Calculated properties

formula  theory  remark  thermochemical onset at 0 K [eV]
process SnH3(NiPr2)(g) + e⁻ → SnH3(g) + NiPr2⁺(g, rearranged) + 2e⁻  PBE0-D3(BJ)//ωB97X-D3(BJ)  not checked against measurements  7.52
the gas-phase dissociative electron attachment e⁻ + ScOCl → ScO + Cl⁻  PBE0-D3(BJ)//ωB97X-D3(BJ)  not checked against measurements  1.19
the gas-phase dissociative electron attachment e⁻ + ZnCl(OtBu) → Zn(OtBu) + Cl⁻  ωB97M-V//ωB97X-D3(BJ)  not checked against measurements  0.94
neutral loss of CO on electron ionization of gaseous W(CO)3 (products: W(CO)2⁺ + CO + 2 e⁻)  PBE0-D3(BJ)//ωB97X-D3(BJ)  not checked against measurements; a ground state's spin is unsure  10.34